Compound & Space group & System & Functional & Remark & Result \\
\hline
non-crystalline InGaZnO$_4$ & - & O atom (neighbours Zn at 1.87 Å (which has 4 O), Zn at 1.87 Å (3 O), In at 2.05 Å (5 O); 2.54 Å from the defect) at an O vacancy (charge +2; the missing O was bonded to 1 In, 1 Ga and 1 Zn; nearest metals In at 2.1 Å, Zn at 2.2 Å, Ga at 2.4 Å, Zn at 2.9 Å and Zn at 3.0 Å), 1 eV broadening applied, energy calibrant: measured ZnO peak & r2SCAN with a full core hole & such values missed their lab check; a learned potential made the glass & O K-edge absorption onset at a cross section of 0.25 Mb 531.56 eV; spectral centroid E$_c$ of the oxygen K-edge absorption in the range 528 to 548 eV 538.75 eV; O K-edge XANES peak energy (peak 1 of 3) 535.5 eV; energy of the 2nd of 3 maxima in the oxygen K-edge X-ray absorption spectrum 539.8 eV; O K-edge XAS peak energy E$_{peak}$ (3rd of 3) 542.8 eV \\
gas-phase dissociation PCl2(NHMe)⁺ → PCl(NHMe)⁺ + Cl & - & - & ωB97M-V//ωB97X-D3(BJ) & not checked against measurements & dissociation energy at 0 K 1.50 eV \\
zinc blende GaAs & F$\bar{4}$3m & gallium–arsenic divacancy, lowest-energy structure taken separately for each charge & HSE06 & - & lowest eigenvalue of the elastic dipole tensor in charge state 0 (positive for lattice expansion) -2.4 eV; middle principal value of the elastic dipole tensor P$_{ij}$ at q = 0 (positive = expands the crystal) 1.8 eV; largest eigenvalue of the defect force-dipole tensor at charge 0 (positive when the defect expands the lattice) 1.8 eV \\
bixbyite In$_2$O$_3$ & - & Au interstitial migration, path: the lowest for long-range travel, charge +1 & r2SCAN & not checked against measurements & diffusion barrier 0.99 eV; volume of migration, defined as +∂E$_m$/∂p 4.5 Å³; biaxial strain sensitivity of the activation energy for migration, (001) plane, tension positive, signed minimum over orientations -111 meV/%; highest slope of migration energy vs. tensile biaxial strain in the (001) plane among hop orientations 12 meV/%; min. dE_m/dε over orientations (uniaxial stress ∥ [110], tensile ε > 0) -83 meV/%; upper limit over orientations of the slope of hopping barrier versus tensile strain, uniaxial loading along [110] 46 meV/% \\
gaseous ZrOBr⁺ & - & singlet, cation of: bromooxozirconium & ωB97X-D3(BJ) & - & ZPE 0.100 eV \\
gas-phase dissociative electron attachment e⁻ + TeCl(NEtMe) → Te(NEtMe)⁻ + Cl & - & - & B2GP-PLYP-D3(BJ)//ωB97X-D3(BJ) & not checked against measurements & thermochemical threshold E$_{th}$(0 K) 1.10 eV \\
HCl-adsorbed a-HfO$_2$ (7.5 HCl/nm², initially bare surface) & - & removal of one surface atom as H2O(g), 1.20 nm² supercell & RPBE//r2SCAN+rVV10 & not checked against measurements; a rebuilt layer, which a real surface needn't reach; an upper bound; one patch of a glass that a learned potential made & E$_{removal}$ (easiest site found, any ligands from the surface) 0.23 eV \\
the reactant complex of the gas-phase reaction Al(CH3)3 + Si(OOH)(OSiH3)3 → Al(OOSi(OSiH3)3)(CH3)2 + CH4 & - & singlet; second reactant: a molecular model of a hydroperoxide; surface modeled: silica & ωB97X-D3(BJ) & - & aluminum–carbon distance for the bond that the reaction cleaves 1.99 Å; Al-C Mayer bond order (bond broken by the reaction) 0.97; hydrogen–oxygen distance for the bond that the reaction cleaves 0.98 Å; H-O Mayer bond order (bond broken by the reaction) 0.90; d(Al–O) for the bond formed by the reaction 2.83 Å; Mayer bond order (MBO) of the Al–O bond created during the reaction 0.04 \\
bare Cu(111) & - & reaction [CH2O3S]H* + RuO4 → [CH2O3S]ORuO2(OH)* at a full inhibitor layer of methanesulfonic acid (bound by MeSO3H → CH3SO3* + ½ H2; 5.4 per nm²), 1.48 nm² cell, gas at 10 Pa & transition-state theory on r2SCAN+rVV10 & not checked against measurements; an unconfirmed saddle; the adsorbed precursor is ionized, so this holds only at about one per cell; the reference layer relaxed to a lower form; with estimated vibrations & Arrhenius activation energy referenced to the adsorbed state at 250 °C 1.45 eV; log10 of the pre-exponential factor for the reaction from the adsorbed state in s⁻¹ at 250 °C 11.6; log10(k/s⁻¹) from the adsorbed state at 250 °C -2.4 \\
Ti-doped polar orthorhombic Hf$_{0.5}$Zr$_{0.5}$O$_2$ (Pca2₁) with Ti on 6.25% of cation sites & - & (001) thin film under +1% epitaxial strain, equal biaxial, one Hf$_{15}$Zr$_{15}$Ti$_2$O$_{64}$ SQS supercell, single-domain, Cartesian 1 along the longest lattice vector of the polar cell, 3 along +P with fluorite as the zero of polarization & r2SCAN+rVV10 & not checked against measurements & stiffness matrix element C44 85 GPa; stiffness matrix element C55 71 GPa; stiffness matrix element C66 115 GPa \\
ZrCl4 adsorbed on amorphous SiO2 with 4.1 OH per nm² & - & coverage 0.69 per nm², intact & r2SCAN+rVV10 & distant slab atoms move, so it may depend on the cell's size; one small patch, and a learned potential made the glass; the surface is metastable, as it has a lower form & shortest bond from adsorbate Zr to surface O 2.33 Å; shortest hydrogen bond donated by surface O-H groups, H···Cl distance 2.39 Å; largest change in Zr-Cl bond length on adsorption 0.115 Å \\
α-quartz GeO$_2$ & - & H in an interstitial position paired with a missing O atom, defect charge 0, electron spin 1/2, point symmetry ~C1 & PBEsol on HSE06 geometries & this charge is never the stable one & spin population summed over all Ge atoms 0.57 electrons; spin population summed over all H atoms 0.00 electrons; spin population summed over all O atoms 0.42 electrons \\